Q: What does r2SCAN give for honeycomb sodium iridate?
A: The ratio of bulk to shear moduli (K/G) is 1.99, the longitudinal wave speed c<sub>L</sub> is 5.06 km/s, the shear wave velocity is 2.78 km/s, the Debye sound velocity v<sub>D</sub> is 3.09 km/s, the Θ<sub>D</sub> is 411 K and the κ<sub>L</sub>,min is 1.2 W/m·K.

Task: estimate the r2SCAN result for ZrPd<sub>5</sub>Al<sub>4</sub> in P4/mmm, #123 (remark: metallic, and in good metals electrons carry most of the heat).
Answer: ratio of bulk to shear moduli (K/G) 3.04, longitudinal wave speed c<sub>L</sub> 5.41 km/s, shear wave velocity 2.59 km/s, Debye sound velocity v<sub>D</sub> 2.91 km/s, Θ<sub>D</sub> 351 K and κ<sub>L</sub>,min 0.97 W/m·K